Simulation summary

* AlN(0001), with NH2 on three in four of the top Al atoms and NH3 on the rest, carrying the product of N-H* + Ru(EtCp)2 → N-Ru(EtCp)* + EtCpH, H2 adsorbed, 1.00 nm² cell, gas at 10 Pa: transition-state theory on optB88-vdW//r²SCAN+rVV10 (remark: not checked against measurements; the polar slab has an unscreened field; the precursor's own reaction is doubtful; the reference surface relaxed to a lower form) log10 of the equilibrium fractional coverage by the intact molecule, ignoring reactions (250 °C) -7.0
* the reaction Ru(CO)5* → Ru(CO)4* + CO* on Ru(0001) precovered with 10.1 H per nm², 1.59 nm² cell: optB88-vdW//rev-vdW-DF2 (remark: the same calculation in rev-vdW-DF2 missed its lab check on clean surfaces' barriers; the search may have missed a lower arrangement of the layer) energy of the transition state relative to the gas-phase reactant -3.62 eV, energy of the transition state less that on the clean surface, both relative to the gas 0.70 eV
* one Pd atom on free-standing monolayer 1T-SnS2 with one S vacancy in the upper face: RPBE on r²SCAN+rVV10 geometries (remark: not checked against measurements; from below, a trap on the path costs more to leave) barrier to pass through the sheet from where it lands (from above) 1.51 eV, barrier to pass through the sheet from where it lands (from below) 1.38 eV
* electron-induced dipolar dissociation of gaseous NbCl5(AsH3) into Cl⁻ and NbCl4(AsH3)⁺: B2GP-PLYP-D3(BJ)//ωB97X-D3(BJ) (remark: not checked against measurements) thermochemical threshold energy at 0 K 6.84 eV
* the reaction HI* + Br* → HBr* + I* on W(110): optB88-vdW//rev-vdW-DF2 (remark: the same calculation in rev-vdW-DF2 missed its lab check) activation barrier from the separately adsorbed reactants 0.20 eV
* gaseous Zr(SH)4, name: tetrakis(sulfanyl)zirconium: ωB97M-V//ωB97X-D3(BJ) (remark: not checked against measurements) vertical ionization energy 9.92 eV, adiabatic ionization energy 9.12 eV, vertical electron affinity 1.13 eV, adiabatic electron affinity 1.71 eV, anion vertical detachment energy 2.01 eV
* CH3-capped (101) facet of SiO2 in the α-cristobalite phase with 4.9 Si–CH3 bonds per nm², surface Si atom (bonded to 3 O, and to Cl of the adsorbate; 2.3 Å below the adsorbate-free surface's top heavy atom) beside reacted Cl2 (split into CH3Cl (with CH3 from the slab, with no bond to the surface) and Cl (on Si)), coverage 0.61 per nm²: PBEsol ΔSCF on r²SCAN+rVV10 geometries (remark: its lab check passed, but had no case like this; other products may be lower) core-level Si 2p3/2 binding energy (from the vacuum level of the adsorbate-free surface, calibrated to one measured line) 107.71 eV, core-level Si 2p3/2 binding-energy shift (relative to the substrate's own line) 0.49 eV
* NiAl (CsCl prototype), Σ3 (111)[1-10] symmetric tilt grain boundary, Ti on Al site, one solute atom per 0.57 nm²: DFT-r2SCAN (remark: not checked against measurements) Rice-Wang change in the work of separation per solute atom (negative if embrittling) (solute at its most stable site on either fracture surface) -0.04 eV, change in the work of separation per area (solute at its most stable site on either fracture surface) -0.01 J/m², free-surface segregation energy from a substitutional site in bulk NiAl (negative if bound) (solute at its most stable site on either fracture surface) -0.40 eV
* SiIN(C(CH3)(NCH3))(CH3)/Si-terminated CoSi2(111): rev-vdW-DF2 (remark: this method missed its lab check) formation energy (against CH4(g), NH3(g), SiH4(g), HI(g) and H2(g)) 1.28 eV
* wurtzite-structure AlN containing 12.5 at.% gallium and 12.5 at.% gadolinium relative to total cations, stress-free, one quasi-random Al36Ga6Gd6N48 cell: r²SCAN+rVV10 static permittivity perpendicular to c (at fixed strain) 9.28, static permittivity along c (at fixed strain) 10.93
* (111) surface of copper, initially bare, with 4.6 fluorine atoms added per square nanometer, recoil ejection of F from the surface, kick along the outward normal to the F atom, which has 3 F-Cu bonds to the surface and is outermost, 0.66 nm² cell at 0 K, one trajectory after a recoil of 4.279 eV: r²SCAN molecular dynamics (remark: the fragment may still share charge with the slab where its flight was stopped) kinetic energy of the F along the normal (at 8.35 fs) 3.53 eV, kinetic energy of the F along the normal (at 18.13 fs) 2.36 eV, kinetic energy of the F along the normal (at 28.1 fs) 1.58 eV, kinetic energy of the F along the normal (at 42.79 fs) 1.10 eV
* gas-phase dissociation GeH2(OMe2) → GeH(OMe2) + H: ωB97M-V//ωB97X-D3(BJ) (remark: not checked against measurements) bond dissociation energy at 0 K 3.00 eV
* cubic strontium titanium trioxide (Pm-3m), Mo on the Sr site: r²SCAN with HSE06 band edges (remark: a further charge may be stable) highest stable charge 4 e, lowest stable charge 1 e
* trisilicon tetranitride (P6_3/m), β-Si3N4-type structure, in uniaxial strain normal to (0001), lateral lattice held: DFT-r2SCAN volume change (at 1.2% tensile strain) 1.2 %, volume change (at 3% tensile strain) 3.0 %, volume change (at 6% tensile strain) 6.0 %, volume change (at 9% tensile strain) 9.0 %, volume change (at 12% tensile strain) 12.0 %, volume change (at 15% tensile strain) 15.0 %
* an isolated pair of neutral N and Se atoms, lowest electronic state found, classical scattering by the repulsive part of the potential, by centre-of-mass energy: scalar-relativistic Hartree-Fock (remark: not checked against measurements) momentum-transfer cross section (at 100 eV) 2.50 Å², momentum-transfer cross section (at 300 eV) 1.43 Å², momentum-transfer cross section (at 1000 eV) 0.650 Å², momentum-transfer cross section (at 3000 eV) 0.284 Å²
* an isolated pair of neutral Fe and Rb atoms, lowest electronic state found, relative to the separate atoms: scalar-relativistic r²SCAN (remark: not checked against measurements) interaction energy (1.2 Å apart) 44.48 eV, interaction energy (1.3 Å apart) 28.51 eV, interaction energy (1.4 Å apart) 18.33 eV, interaction energy (1.5 Å apart) 11.85 eV, interaction energy (1.6 Å apart) 7.792 eV, interaction energy (1.8 Å apart) 3.533 eV
* wurtzite AlN with Y on 16.7% of the cation sites, (0001) film at +1% biaxial strain, one quasi-random Al40Y8N48 cell: DFT (LDA) (remark: the same calculation in HSE06 missed its lab check) calculated band gap (counting any defect levels) 3.4 eV
* gas-phase reaction SeH(SiMe3) → SeH + SiMe3: a collision-limit estimate on ωB97M-V//PBE0-D3(BJ) (remark: not checked against measurements) log10 of an upper bound on the high-pressure rate constant in s⁻¹ (200 °C) -20.9, log10 of an upper bound on the high-pressure rate constant in s⁻¹ (300 °C) -14.3, log10 of an upper bound on the high-pressure rate constant in s⁻¹ (400 °C) -9.6
* gas-phase DEA pathway from MoCl2(OH) to the fragment anion OH⁻ and its neutral counterpart MoCl2: r²SCAN-D4//ωB97X-D3(BJ) (remark: not checked against measurements) thermochemical threshold energy at 0 K 2.66 eV
* gas-phase DEA pathway from SnH(NH2)3 to the fragment anion NH2⁻ and its neutral counterpart SnH(NH2)2: PBE0-D3(BJ)//ωB97X-D3(BJ) (remark: not checked against measurements) thermochemical threshold energy at 0 K 2.46 eV
* gas-phase formation of MoH(O)F3 and SiF(CH3)3 from MoOF4 and SiH(CH3)3 via ligand exchange: transition-state theory with Eckart tunneling on PW6B95-D3(BJ)//ωB97X-D3(BJ) (remark: not checked against measurements; part of the path wasn't followed, so the barrier may be higher) log10 of the rate constant in cm³ molecule⁻¹ s⁻¹ (100 °C, high-pressure limit) -22.6, log10 of the rate constant in cm³ molecule⁻¹ s⁻¹ (200 °C, high-pressure limit) -20.9, log10 of the rate constant in cm³ molecule⁻¹ s⁻¹ (300 °C, high-pressure limit) -19.8, log10 of the rate constant in cm³ molecule⁻¹ s⁻¹ (400 °C, high-pressure limit) -19.1
* Rh2Si (Pnma), Rh vacancy, the 4c Rh site whose nearest neighbor is Si at 2.39 Å: r²SCAN + defect scattering theory (remark: not checked against measurements) residual resistivity in the dilute limit (averaged over directions) 37.3 μΩ cm per at.%, residual resistivity in the dilute limit (along a) 40.9 μΩ cm per at.%, residual resistivity in the dilute limit (along b) 43.6 μΩ cm per at.%, residual resistivity in the dilute limit (along c) 27.3 μΩ cm per at.%
* atomic O on the Si-terminated tetragonal WSi2(112) surface, 1.2 O atoms/nm², most stable site: RPBE on rescaled rev-vdW-DF2 geometries (remark: the same calculation in rev-vdW-DF2 missed its lab check on pure metals) adsorption energy (O taken from gaseous H2O minus H2, negative if exothermic) -0.67 eV
* wet-etch step in which HF in water breaks the Si-O bond of the SiO2 cluster model Si(OSiH3)2(OH)-OH, 3 further explicit waters, etchant at 1 mol/L, associative path: ωB97M-V/SMD//B3LYP-D4 (remark: this method missed its lab check) Gibbs energy barrier at 25 °C (largest rise from the reactants or any minimum reached first) 55.4 kJ/mol, log10 of the Eyring rate per bond in s⁻¹ (25 °C, 1 mol/L of etchant) 3.1, log10 of the second-order Eyring rate constant per bond in L mol⁻¹ s⁻¹ (25 °C, dilute limit) 3.1
* Cl substituting for Co at the coincidence interface of CoAl(110) with Si-terminated 3C-SiC(111), one solute atom per 0.90 nm², matched at 8:11 surface cells, rotated by 12.4°, SiC strained by 3.1% and -3.3%: DFT-r2SCAN (remark: not checked against measurements; an idealized interface, with no sites tried inside the SiC; may not be fully relaxed; the host has moments that may be an artifact; the interface was relaxed in a higher electronic state; includes a transfer of charge that parted faces wouldn't have) free-surface segregation energy from a substitutional site in bulk CoAl (negative if bound) (solute on the SiC fracture surface) -7.12 eV
* Pbca-phase ZrO2:Sn (Sn on 6.25% of cation sites) containing uncompensated vacancies on 1.56% of O sites, stress-free, one quasi-random Zr30Sn2O63 cell: DFT-r2SCAN (remark: not checked against measurements) shortest edge of the pseudocubic cell 5.036 Å, middle edge of the pseudocubic cell 5.110 Å, longest edge of the pseudocubic cell 5.274 Å
* wurtzite GaN with B on 16.7% of the cation sites, (0001) film at 0% biaxial strain, one quasi-random Ga40B8N48 cell: DFT-PBEsol (remark: the same calculation in HSE06 missed its lab check) calculated band gap (counting any defect levels) 2.3 eV
* hydroxylated wurtzite ZnO(0001), with 5.6 bridging OH per nm², reaction O-H* + SiH2Cl2 → O-SiH2Cl* + HCl (first ligand exchange), 1.08 nm² cell: rev-vdW-DF2//r²SCAN+rVV10 (remark: not checked against measurements; other bonds change too; the polar slab has an unscreened field) reaction energy (from the separated reactants to the separated products) -0.46 eV
* amorphous phase of In-Ga-Zn-O with 2:1:2 cation stoichiometry, In atom (neighbours O at 2.10, 2.12, 2.17, 2.19 and 2.25 Å; nearest metal In at 3.24 Å; 2.22 Å from the defect) at an O vacancy (charge +1; the missing O was bonded to 2 In, 1 Ga and 1 Zn; nearest metals Zn at 1.9 Å, In at 2.2 Å, Ga at 2.4 Å, In at 2.6 Å and Zn at 3.1 Å): LAK on r²SCAN geometries (remark: a learned potential made the glass; it may ionize in a larger cell; this form is never the stable one in HSE06) net s spin on the atom (in its PAW sphere) 0.016 electrons, net p spin on the atom (in its PAW sphere) 0.006 electrons, net d spin on the atom (in its PAW sphere) 0.005 electrons
* second transition state in the aqueous cleavage of the Si-O bond of Si(CH2NH2)(OH)2-OSiH3 (a cluster model of a low-k film or a silane's monolayer) by acid hydrolysis with H3O⁺, 3 further explicit waters, etchant at 1 mol/L, associative path; at this point: Si-O breaks and H transfer: B3LYP-D4/C-PCM Si-O distance (bond to the leaving group) 1.905 Å, magnitude of the imaginary frequency 580 cm-1
* gaseous MoOCl(OEt), name: chloro(ethoxo)oxomolybdenum: ωB97M-V without VV10//ωB97X-D3(BJ) (remark: not checked against measurements) mean static electronic polarizability 12.9 Å³
* monoclinic hafnium(IV) oxide, La on the Hf site paired with a H interstitial defect, net spin 2 μB at charge +2 and 1 μB at charge +1: HISS (remark: the same atoms are lower as another defect; from an extrapolated curve; such values missed their lab check) relaxation energy (charge +2, from the geometry of charge +1) 1.35 eV, Huang Rhys factor (charge +2, from the geometry of charge +1) 44